Simulation summary

AuN5O14 [P21/c] / r2SCANh / electronic part of the relative permittivity (ε$_{el}$): 2.66 / lowest optical phonon frequency at Γ: 40 cm⁻¹ / maximum zone-center phonon frequency with LO-TO splitting: 2478 cm⁻¹